Simulation summary

chalcopyrite cadmium tin diarsenide (I-42d, #122), Y replacing Cd (YCd), 1/8 substitution / DFT (r2SCAN) / substitution energy -1.03 eV
Ba4PbSn3O12 (Im-3m, #229), Cr replacing Sn (CrSn), 1/6 substitution / DFT (r2SCAN) (remark: doubtful: the run may have ended in a false, metastable or unconverged electronic or spin state) / theoretical widest DOS gap near the Fermi level EF 0.359 eV / theoretical energy of the lowest unoccupied state relative to the highest occupied state 0.000 eV
GaBP2 (P3m1), neutral Ga vacancy (site 2 of 2), 32-atom cell / TM (remark: doubtful: the moment doesn't fit the electron count, so bands are partly filled on this k-mesh) / theoretical energy of the lowest unoccupied state relative to the highest occupied state 0.000 eV
V6Mo2Mn (C2/m) / DFT-PBEsol / B0 228 GPa
CaRhGeSi2 (I4mm, #107), (100) facet, 8.3 Å thick film / DFT-PBEsol / theoretical Eg 0.00 eV
Zr6C5O (C2/m, #12), (010) facet, 14.8 Å thick film / TM / WF 3.49 eV
ZrSi2O6 (C2/c, #15) / MACE-MPA-0 (machine-learned potential) / modulus of rigidity (Hill average) 51.13 GPa / Young's modulus (Voigt–Reuss–Hill average) 128.7 GPa / Poisson's ratio (Voigt–Reuss–Hill average) 0.258 / longitudinal sound velocity vl (polycrystalline) 6.822 km/s / shear sound speed (polycrystalline) 3.895 km/s / Debye temperature from elastic constants 543.5 K
Ba2PtCu (R3m, #160), (11-20) facet, 8.9 Å thick film / DFT-PBEsol / surface formation energy 0.61 J m-2